Simulation summary

* CsCaMnCl6 [C2, no. 5], neutral Cu interstitial defect (Cu(i)), 27-atom cell, μi = μi(pure element): r²SCAN+rVV10 (remark: doubtful: it includes the strain energy of another functional's geometry) formation enthalpy -0.80 eV
* CsRb2CrF6 [Fm-3m, no. 225]: PBEsol+DMFT maximum long-time d-shell magnetic moment in the paramagnetic phase 2.923 Bohr magnetons, highest instantaneous on-site magnetic moment of the d electrons 3.008 Bohr magnetons
* V4Ru3Co [P4/mmm, no. 123]: DFT (r2SCAN) lattice constant a 2.986 angstrom, unit-cell parameter c 11.74 angstrom, mass density 8.976 g/cc, average distance from each atom to its closest neighbor 2.561 angstrom, minimum interatomic distance 2.512 angstrom
* Zr5Co2Ga [I4/mcm, no. 140], Pb substitutional on Ga (PbGa), 1/4 substitution: TM (remark: doubtful: it includes the strain energy of another functional's geometry) substitutional energy 0.77 eV